{"formula": "Pb2SnGeCl8", "sg": "Pm", "xc": "revTPSS", "direction-averaged hole mass mh (harmonic mean) [m_0]": 2.401}
{"formula": "Cd8Zn3HgS2Se10", "sg": "P1", "xc": "PBE", "direction-averaged hole mass mh (harmonic mean) [m_0]": 0.175, "alloy formation enthalpy from the Cm parent compounds Cd4Hg2SSe5 and Cd4Zn2SSe5 [meV atom⁻¹]": -0.061}